First-principles data

When Al3Ni2Ru4Ti2Si (I4mm) is calculated with LDA (remark: doubtful: it includes the strain energy of another functional's geometry), the energy of mixing from TiRu2NiAl2 and TiRu2NiSi2 in the P4mm structure is -23.12 meV/atom.